Calculated properties

Calculations on RuO₄/β-Ga₂O₃(010) (clean surface) (not dissociated, surface concentration 0.73E14 cm-2) with r²SCAN+rVV10 (remark: the gap nearly closes, so it's sensitive to the cell and method; the surface is metastable, as it has a lower form) yield a q_ads (Bader, net) of -0.55 e, a vacuum level shift ΔE_vac due to adsorption of 0.36 eV and an absolute Hirshfeld spin moment of the adsorbate of 0.67 Bohr magnetons. With r²SCAN+rVV10, we obtain for layered hexagonal AlN co-doped with 4.17 cat% Be and 4.17 cat% Ge, held flat (fully relaxed Al₄₄Be₂Ge₂N₄₈ supercell, one special quasi-random structure) (remark: not checked against measurements) a lattice parameter a of 3.271 Å and a c-axis lattice constant of 4.168 Å. Calculations on Cl on C's site next to a vacancy of Si in 4H-SiC (P63mc) (in its lowest form at each charge) with HSE06 hybrid DFT (remark: not checked against measurements) yield a CTL (0/-1) referenced to the valence band edge, cell volume changed hydrostatically by -1.5% of 1.940 eV, a CTL (0/-1) referenced to the valence band edge, cell volume changed hydrostatically by +1.5% of 1.935 eV, an ε(0/-1) − E_VBM at -2% biaxial (001) strain of 1.896 eV, an ε(0/-1) − E_VBM at +2% biaxial (001) strain of 1.809 eV, an ε(0/-1) − E_VBM for the lowest-energy orientation under [100] uniaxial stress at -1% strain of 1.868 eV and an ε(0/-1) − E_VBM for the lowest-energy orientation under [100] uniaxial stress at +1% strain of 1.868 eV. With rev-vdW-DF2, we obtain for the band of the bend of GeH bonded to three Ge (2 modes per cell) beside the reacting site before the step SiH2Cl2(g) → SiHCl2* + H* (at two bonded surface atoms (bare Ge and bare Ge)) on otherwise hydrogen-covered germanium (110) face (cell area 1.4 nm²) an intensity-weighted mean harmonic frequency of 547 1/cm. With HSE06 hybrid DFT, we obtain for Ti at the B position (Ti_B) in c-BN (most favourable atomic arrangement for each defect charge) (remark: not checked against measurements) a (+/0) charge transition level above the VBM of 3.26 eV, a pressure dependence of the (+1/0) level above E_V, d(E_T − E_V)/dP of 5 meV/GPa and a pressure coefficient of E_C − ε(+1/0) of -2 meV/GPa. Calculations on the etch step (*O)2Si(OH)2 + H2O(g) → (*O)Si(OH)3 + *OH (H2O breaking the Si-O back bond; once the site has reacted with 1 H2O) on amorphous SiO₂ surface bearing 1.4 free OH groups per square nanometer (Si site with initial Si-O bond lengths of 1.61, 1.62, 1.63 and 1.63 Å, cleavage of the 1.63 Å bond, 1.45 nm² surface cell) with rev-vdW-DF2//r²SCAN+rVV10 (remark: not checked against measurements; one patch of a glass that a learned potential made; one site of one small amorphous model; the surface is metastable, as it has a lower form) yield a reactant adsorption energy (negative if bound) of -0.63 eV, a reaction energy from separated reactants to product of -0.22 eV and a product energy relative to the separated reactants at the best site found of -0.46 eV. Calculations on TiO₂-terminated tetragonal SrTiO₃(001), initially bare, with 2.5 O per nm² each replaced by 2 F (1.21 nm² surface cell) with HSE06//r²SCAN+rVV10 yield a valence-band maximum (VBM) of the upper half-slab on the absolute vacuum scale of -8.12 eV and a conduction band minimum of the slab's upper half relative to vacuum of -4.58 eV. Calculations on Ir migration by the vacancy mechanism in WC (P-6m2) (on W's site, paired with a vacancy of W) with RPBE on r²SCAN geometries (remark: not checked against measurements) yield a solute–vacancy binding enthalpy at 0 K (positive when the pair is bound) of 0.63 eV. Calculations on Si lattice sites left vacant at random in ScSi (No. 63) (orientational average without atomic motion, starting from ferromagnetic order, defects on 12% of silicon positions or 6.2 out of 100 sites in the crystal) with LDA + Kubo-Greenwood on PBEsol geometries (remark: from only two cells; relaxed without spin) yield a spin-resolved residual resistivity for spin aligned with the starting magnetization of 240 μΩ·cm and a spin-resolved residual resistivity for spin opposite to the starting magnetization of 240 μΩ·cm. With DD-PBE0 on HSE06 geometries, we obtain for a vacancy–La defect pair (V_O–La_Hf) in HfO₄Zr (No. 7) (polar orthorhombic phase, alternating Hf/Zr (001) layers, charge state +2, S = 1/2, O site coordinated by 2 Hf and 1 Zr (average distance 2.11 Å), approximately C1 symmetry) (remark: the defect's images may have set the spin's place) a total spin-up minus spin-down population of the Hf atoms of -0.03 electrons, a total spin-up minus spin-down population of the La atoms of 0.01 electrons, a total spin-up minus spin-down population of the O atoms of 1.03 electrons and a total spin-up minus spin-down population of the Zr atoms of -0.01 electrons. With PBEsol on rescaled r²SCAN geometries, we obtain for N at a vacancy trap on the Hf sublattice of B₂Hf (No. 191) (N neighboring 2 B, incl. Hf vacancy formation, μ_N from N₂(g), μ_Hf from pure Hf) (remark: not checked against measurements) a solution energy E_sol excluding zero-point energy of 7.44 eV and an energy of dissolution (r2SCAN ZPVE included) of 7.46 eV. Calculations on an interstitial H atom close to the interface of amorphous SiO₂ with single-layer MoS₂ (depth 0.4 Å in 1L-MoS₂ (from interface 2), 1 O neighbours at q = +1, 1 S neighbours at q = -1) with HSE06+D3(BJ) (remark: one site in one model) yield a net spin moment, q = 0 of 1 Bohr magnetons, a d(H–S), shortest bond of the H atom, q = 0 of 1.375 Å, an IAO charge of the H atom, charge state 0 of 0.10 e and a Hirshfeld spin on the main spin-bearing atom, Mo, q = 0 of 0.69 Bohr magnetons. With r²SCAN+rVV10, we obtain for the reaction Hf-O + H2 → Hf-H + H-O of one molecule with one Hf-O bond in amorphous HfAl2O5 (at one 2 Å bond picked as typical, with the attacked Hf bonded to 7 O, and the leaving O to 1 Al and 2 Hf at angles of 103° and 121° to the bond) (remark: a learned potential made the glass) a change in zero-point energy on forming the prereaction complex from the gas-phase molecule and the empty glass of 0.21 eV. Calculations on the gas-phase dissociation Co(MeCp)(chd)⁻ → Co(chd) + MeCp⁻ (chd: 1,3-cyclohexadiene) with ωB97M-V//ωB97X-D3(BJ) (remark: not checked against measurements; the double hybrid and the other functionals disagree; a ground state's spin is unsure) yield an E_diss at 0 K of 2.65 eV. With r2SCAN meta-GGA, we obtain for an O atom (bonded to 4 Zn; 3.25 Å from the defect) at an O vacancy holding one H (charge -1; as H on metal; the missing O was bonded to 4 Zn; nearest metals Zn at 1.6 Å, Zn at 1.8 Å, Zn at 2.1 Å, Zn at 2.3 Å and Zn at 3.1 Å) in non-crystalline Ga-Zn oxide of metal composition Ga:Zn = 1:5 (remark: such values missed their lab check; a learned potential made the glass; it may ionize in a larger cell; metals trap two of the electrons, and in HSE06 such forms are almost never as stable as charge +1) an oxygen-17 quadrupolar coupling C_Q of 2.32 MHz and a quadrupolar asymmetry parameter η_Q of 0.50. With r²SCAN+rVV10, we obtain for a single Cr atom adsorbed on Mg(0001) (remark: this method missed its lab check on metal adatoms) an energy of adsorption from the free atom (negative for stable adsorption) of -1.595 eV. With RPBE on r²SCAN geometries, we obtain for a single interstitial V atom in a-W₅₀Si₂₀N₃₀ (relaxed from the largest voids, site-averaged) (remark: not checked against measurements; a learned potential made the glass; the glass settled further at some sites) an E_sol vs. bulk V of -0.71 eV. Calculations on an In atom (with a share of the trapped electrons; neighbours O at 2.10, 2.13 and 2.16 Å; nearest metal Ga at 2.65 Å; 1.34 Å from the defect) at an O vacancy (charge 0; the missing O was bonded to 1 In and 2 Ga; nearest metals In at 1.3 Å, Ga at 1.8 Å, Ga at 2.4 Å, In at 3.3 Å and Zn at 3.5 Å) in amorphous mixed oxide of indium, gallium and zinc in the atomic proportions 2:3:1 with r2SCAN meta-GGA (remark: a learned potential made the glass) yield a change in s-orbital occupation in the atomic sphere relative to the same atom in the defect-free structure of 0.13. Calculations on an O atom (bonded to 1 Si at 1.60 Å and 1 Hf at 2.00 Å with an angle of 129°; 8.1 Å from the defect's centre; 0.9 Å into the amorphous SiO2 from the other interface) at interstitial H (charge -1; 4.7 Å into the amorphous SiO2 from the interface) in a stack of amorphous SiO₂ with a monoclinic HfO₂(001) overlayer with r²SCAN ΔSCF on HSE06 geometries (remark: atoms' shifts narrowly missed their lab check; one small model of the interface) yield an O 1s core-level shift (CLS) referenced to the same atom in the defect-free cell of -0.25 eV. Calculations on CH₃CH₂I* → C₂H₅* + I* on Ir(111) already carrying 2.9 × 10¹⁴ PF₃/cm² (surface cell area 1.03 nm²) with r²SCAN+rVV10//rev-vdW-DF2 (remark: the same calculation in rev-vdW-DF2 missed its lab check on clean surfaces' barriers) yield an activation barrier relative to the adsorbed reactant of 0.61 eV, a reverse E_a relative to isolated adsorbed products of 2.00 eV and a ΔE_a,app (covered − clean), with gas-phase reference states of 0.40 eV. Calculations on Li on Be's site next to a vacancy of O in wurtzite BeO (P63mc) (in its lowest form at each charge) with HSE06 hybrid DFT (remark: not checked against measurements) yield a CTL (+1/0) referenced to the valence band edge, cell volume changed hydrostatically by -1.5% of 4.516 eV, a CTL (+1/0) referenced to the valence band edge, cell volume changed hydrostatically by +1.5% of 4.640 eV, an ε(+1/0) − E_VBM at -2% biaxial (001) strain of 4.398 eV, an ε(+1/0) − E_VBM at +2% biaxial (001) strain of 4.660 eV, an ε(+1/0) − E_VBM for the lowest-energy orientation under [100] uniaxial stress at -1% strain of 4.558 eV and an ε(+1/0) − E_VBM for the lowest-energy orientation under [100] uniaxial stress at +1% strain of 4.606 eV. With G0W0@ωB97X-D3(BJ)//ωB97X-D3(BJ), we obtain for gaseous Si(NEt2)(OMe)2 (name: (diethylamido)dimethoxosilicon) (remark: not checked against measurements) a binding energy of occupied level 13, counted from the highest, with levels of like energy grouped of 13.5 eV, a binding energy of occupied level 14, counted from the highest, with levels of like energy grouped of 14.0 eV, a binding energy of occupied level 15, counted from the highest, with levels of like energy grouped of 14.6 eV, a binding energy of occupied level 16, counted from the highest, with levels of like energy grouped of 15.3 eV, a binding energy of occupied level 17, counted from the highest, with levels of like energy grouped of 15.8 eV and a binding energy of occupied level 18, counted from the highest, with levels of like energy grouped of 16.1 eV. With rev-vdW-DF2, we obtain for the band of the Si-H stretch of SiH2 bonded to two O (the lower in wavenumber of 2 such; one mode per cell) at the reacting site after the step O-H* + O-SiH2(NHtBu)* → (O)2SiH2* + tBuNH2 (earlier: SiH2(NHtBu)2 binds at O-H and loses NHtBu as tBuNH2) on amorphous InGaZnO4 with 6.9 OH per nm² (1.2 nm² cell) (remark: one small patch, and a learned potential made the glass; the product may have lower forms) a mean length of the bonds involved in the stretch of 1.510 Å. With HSE06 ΔSCF on r²SCAN geometries, we obtain for Zr on Hf's site next to interstitial Li in monoclinic HfO2 (P21/c) (charge +1, atom: Li with 5 O at 1.81 to 2.17 Å and 3 Hf at 2.43 to 2.84 Å, part of the defect) (remark: such values missed their lab check, which had only other elements) a Li 1s binding energy minus that of lithium substituting for hafnium in charge state -3 of 1.19 eV.